In2Si2O7 (C2/m) was studied in r²SCAN, where its incompressibility equals 171 GPa. Within r²SCAN, TiNb3C4 (Cmmm) is found to have an incompressibility of 300 GPa. Bi1 Gd1 O3 (P63/mmc, #194) was studied in r²SCAN, where its incompressibility equals 128 GPa. Br4 Na2 Ni1 (Pbam, #55) was studied in r²SCAN, where its incompressibility equals 27 GPa. orthorhombic CrVO4 (Cmcm, #63) was studied in r²SCAN+U, where its incompressibility equals 109 GPa. Experiment gives CrVO4 (Cmcm) a bulk modulus of 63 GPa (CrVO4-type). Within r²SCAN, YZr4O9 (P1) is found to have an incompressibility of 191 GPa. Within r²SCAN+U, Mg7Fe22O40 (Cm) is found to have an incompressibility of 165 GPa. Within r²SCAN+U, Na1 Ni1 O4 Ru1 (Pmc21, #26) is found to have an incompressibility of 131 GPa.